First-principles data

With r²SCAN, we obtain for NbCuGe in I4/mmm an optical dielectric constant (real part, 633 nm) of 2.6 and an imaginary permittivity ε″ at 633 nm of 21.

Calculations on Zr5Si3P in P63/mcm with r²SCAN yield a B_0 of 138 GPa.

Calculations on Sc5Fe2Cu in I4/mcm, #140 with r²SCAN yield a g(E_F) of 0.72 per eV per atom.

Calculations on HgCdGeO4 in Cmcm, #63 with HSE06 yield a calculated smallest direct band-gap energy E_g,dir of 2.39 eV, a calculated E_g^SOC of 2.31 eV and a calculated lowest direct bandgap including spin-orbit interaction of 2.40 eV.

With r²SCAN, we obtain for K3HgNp2O9 in P-3m1, #164 a density of states at the Fermi energy including spin-orbit interaction of 0.74 per eV per atom.

With r2SCAN+rVV10, we obtain for Ag2CuBr4 in I-42m, #121 a conduction-band density-of-states effective mass of 9.0 m_0, a conduction band effective density of states N_c at room temperature of 6.7e+20 cm^-3, a CB1–CB2 separation within the CBM spin channel of 1.89 eV, a hole effective mass of 1.1 m_0, a hole DOS mass m_dh of 1.0 m_0 and a valence-band effective DOS at room temperature of 2.6e+19 cm^-3.

With r²SCAN, we obtain for Sc3RhPt2Ga3 in P-62m, #189 a B_0 of 133 GPa.

Calculations on Ta3Nb3Ir2 in Pmm2 with r²SCAN yield a g(E_F) of 0.41 per eV per atom.

Calculations on Nb2Mn4Al3C3 in C2/c, #15 with r²SCAN yield a mean Nb Bader volume of 14.2 Å^3, a mean Mn Bader volume of 12.1 Å^3, a mean Al Bader volume of 12.5 Å^3 and a mean C Bader volume of 9.9 Å^3.

Calculations on K2Na(O2)4 in P-1, #2 with r²SCAN yield an occupation n_3p per K atom of 6.0, a centroid of the occupied K 3p PDOS (E_VBM = 0) of -13.47 eV, an occupation n_2p per O atom of 4.1 and a centroid of the occupied O 2p PDOS (E_VBM = 0) of -5.17 eV.

With r2SCAN+rVV10, we obtain for Rb4Y3NpS8 in R-3m a mean Rb Bader volume of 27.3 Å^3, a mean Y Bader volume of 14.7 Å^3, a mean Np Bader volume of 21.1 Å^3 and a mean S Bader volume of 33.0 Å^3.

Calculations on CdAsCl in P2_1/m, #11 with r2SCAN+rVV10 yield an occupation n_3p per Cl atom of 5.7 and a centroid of the occupied Cl 3p PDOS (E_VBM = 0) of -4.08 eV.